SnTiSSe3 in Pm / r2SCAN+rVV10 / average distance from the Ti site to its 6 nearest neighbors 2.548 Å
HfTi2Se6 in C2/m / r2SCAN+rVV10 / average distance from the Ti site to its 6 nearest neighbors 2.567 Å
Ti3SSe5 in Cm / r2SCAN+D3(BJ) / average distance from the Ti site to its 6 nearest neighbors 2.525 Å
Na2ScTiO4 in P2/m / DFT-r2SCAN / average distance from the Ti site to its 6 nearest neighbors 2.087 Å